## hexagonal LiO(0001) covered by cubic NaF(100)
r²SCAN+rVV10 with HSE06 band edges results
valence offset (film less substrate): -3.34 eV
conduction offset (film less substrate): 1.13 eV

## cubic SrN<sub>2</sub>O<sub>6</sub>(110) covered by cubic KF(100), coincidence cell 2
r²SCAN+rVV10 with HSE06 band edges results
valence offset (film less substrate): 0.224 eV
conduction offset (film less substrate): 2.84 eV

## cubic Cu<sub>3</sub>NbS<sub>4</sub>(100) covered by cubic KF(100)
r²SCAN+rVV10 with HSE06 band edges results
valence offset (film less substrate): -3.01 eV
conduction offset (film less substrate): 2.81 eV

## I4mm BaSrTi2O6(110) [perovskite (100)] on P-421m BaTe3(001)
r²SCAN+rVV10 with HSE06 band edges results
valence offset (film less substrate): 0.218 eV
conduction offset (film less substrate): 2.14 eV

## cubic Li<sub>2</sub>S(111) covered by cubic Na<sub>2</sub>O(111)
r²SCAN+rVV10 with HSE06 band edges results
valence offset (film less substrate): 0.00617 eV
conduction offset (film less substrate): -0.727 eV

## F-43m CdS(110) on R-3m TlBiS2(10-14), fit 2
r²SCAN+rVV10 with HSE06 band edges results
valence offset (film less substrate): -1.05 eV
conduction offset (film less substrate): 0.665 eV

## Fm-3m BaF2(111) on Pnma GaO2H(100), fit 2
r²SCAN+rVV10 with HSE06 band edges results
valence offset (film less substrate): -1.76 eV
conduction offset (film less substrate): 1.55 eV

## Pm-3m KTaO3(100) on I4mm BaSrTi2O6(110) [perovskite (100)]
r²SCAN+rVV10 with HSE06 band edges results
valence offset (film less substrate): -0.800 eV
conduction offset (film less substrate): -0.676 eV